First-principles data

crystal  symmetry  case  method  remark  result
Fe-Co-Ni compound Fe2CoNi3  Cmmm, No. 65  (100) surface, 5.2 Å film  DFT-r2SCAN  doubtful  mean density of states in a window of roughly ±0.2 eV centred on EF 0.753 states/eV per atom; degree of spin polarisation around EF -73.67 %
lanthanum gold nitride (LaAuN)  P4/nmm, No. 129  neutral vacant gold site, 24-atom cell  MS0  -  mean density of states in a window of roughly ±0.4 eV centred on EF 0.223 states/eV per atom
Ba-Mg compound Ba3Mg2  P4/mmm, No. 123  (101) surface, 8.4 Å film  DFT-HSE06  -  vacuum work function 2.61 eV
InGa3AsSb3  R3m, No. 160  (11-20) surface, 10.8 Å film  HISS  -  calculated energy gap 1.27 eV
Cd2HgS2Se  Cmc21  (100) surface, 12.6 Å film  DFT-HSE06  -  calculated energy gap 1.94 eV
Ti2Co3Al2  R3m  -  PET-OMat-S (machine-learned potential)  -  average volume per atom 13.5 Å³ per atom
titanium manganese antimonide (TiMnSb)  Pnma, No. 62  (010) surface, 7.6 Å film  DFT-PBEsol  doubtful  vacuum work function 4.22 eV
Fe8S4TeSe3  I4mm, No. 107  -  PBEsol+DMFT  -  largest local d moment surviving at long times in the paramagnet 0.374 μ_B; maximum short-time (τ = 0) d-shell moment 1.849 μ_B; quasiparticle mass renormalization 1.569